Calculations on alpha-CaAlF5 (C2/c) (+4.5% shear strain between [001] and [010]) with PBE0@PBE yield a calculated minimum direct band gap of 10.17 eV.